Calculated properties

When Ta5B6 [No. 65] is calculated with r2SCAN, the Drude plasma energy ħΩ_p is 5.24 eV, the root-mean-square Fermi velocity is 6.99 ×10⁵ m/s, the resistivity–mean free path product (ρλ) is 13.1 ×10⁻¹⁶ Ω m², the ħω_p,min is 4.98 eV, the ħω_p (max) is 5.51 eV and the resistivity–mean free path product along the best axis is 11.9 ×10⁻¹⁶ Ω m².

We ran HSE06 on CmTc2O8 [No. 164] and found that its theoretical bandgap Eg for a single spin orientation is 4.37 eV.

When FePt6Cu2 [No. 136] is calculated with r2SCAN, the saturation magnetization is 0.43 T and the spin polarization of the density of states at the Fermi level is -15 %.

When Rb2PdF6 [No. 186] is calculated with r2SCAN, the Pugh's ductility index (B/G) is 1.99, the speed of sound (longitudinal) is 3.09 km s⁻¹, the sound velocity vT (shear mode) is 1.69 km s⁻¹, the mean acoustic wave velocity is 1.89 km s⁻¹, the Debye characteristic temperature is 220 K and the minimum lattice thermal conductivity is 0.55 W/mK.